At the r²SCAN ΔSCF level, an In atom (neighbours O at 2.05, 2.12, 2.13, 2.15 and 2.35 Å; nearest metal In at 3.10 Å; 2.44 Å from the defect) at interstitial H (charge +1; as a hydroxyl; nearest metals In at 2.4 Å, In at 2.8 Å, Zn at 2.8 Å, In at 2.8 Å and In at 2.9 Å) in a-InGaZnO (In:Ga:Zn = 3:1:1) (remark: not checked against measurements; a learned potential made the glass; without the cell's charged background, about 0.2 eV higher per unit of positive charge) shows a XPS chemical shift ΔE_b of the In 3d level relative to its mean in the defect-free film of 0.27 eV.